An N atom (bonded to N, and to 3 W of the surface) of intact adsorbed N2O on bare W(110) slab (adsorbed at a surface density of 0.88 × 10¹⁴ per cm²) was studied in RPBE ΔSCF on r2SCAN+rVV10 geometries (remark: its lab check passed, but had no case like this; at best metastable, as a reacted form is lower), where its N 1s binding energy (referenced to the Fermi level, calibrated to one measured line) equals 397.91 eV.
Within PBEsol ΔSCF on r2SCAN+rVV10 geometries, an N atom (bonded to 2 H and C, and to Mo of the surface) of intact adsorbed tBuNH2 on bare Mo(110) slab (adsorbed at a surface density of 0.89 × 10¹⁴ per cm²) (remark: its lab check passed, but had no case like this) is found to have a N 1s binding energy (referenced to the Fermi level, calibrated to one measured line) of 399.71 eV.
An N atom (bonded to N) of intact adsorbed N2O on surface-hydroxylated m-ZrO2(-111) (4.5 OH_br/nm²) (adsorbed at a surface density of 0.75 × 10¹⁴ per cm²) was studied in PBEsol ΔSCF on r2SCAN+rVV10 geometries (remark: its lab check passed, but had no case like this; less sure, as electrons probably drifted into a level that the hole pulls down), where its N 1s binding energy (referenced to the vacuum level of the adsorbate-free surface, calibrated to one measured line) equals 406.77 eV.
Within HSE06 ΔSCF on r2SCAN+rVV10 geometries, an N atom (bonded to H, and to O and 2 Hf of the surface) of intact adsorbed NH on amorphous HfO2 with 6.7 OH per nm² (coverage 0.84 per nm²) (remark: its lab check passed, but had no case like this; one small patch, and a learned potential made the glass; a bond of the surface opens) is found to have a N 1s binding energy (referenced to the vacuum level of the adsorbate-free surface, calibrated to one measured line) of 403.47 eV.
Within r2SCAN ΔSCF on r2SCAN+rVV10 geometries, an N atom (bonded to 2 C and Ta) of intact adsorbed Ta(NtBu)(NEt2)3 on clean β-Si3N4(0001) slab (adsorbed at a surface density of 0.67 × 10¹⁴ per cm²) (remark: its lab check passed, but had no case like this; the surface is metastable, as it has a lower form) is found to have a N 1s binding energy (referenced to the vacuum level of the adsorbate-free surface, calibrated to one measured line) of 404.18 eV, a N 1s core-level shift with respect to the substrate line of 1.54 eV, an initial-state component of the N 1s binding energy shift with respect to the substrate line of 1.65 eV and a final-state relaxation term in BE(N 1s) − BE(substrate N 1s) of -0.11 eV.
An N atom (bonded to 2 C and Si, and to In of the surface; one of 2 alike) of intact adsorbed SiMe2(NMe2)2 on adsorbate-free In2O3(111) in the bixbyite structure (adsorbed at a surface density of 0.56 × 10¹⁴ per cm²) was studied in r2SCAN ΔSCF on r2SCAN+rVV10 geometries (remark: its lab check passed, but had no case like this), where its N 1s binding energy (referenced to the vacuum level of the adsorbate-free surface, calibrated to one measured line) equals 404.87 eV.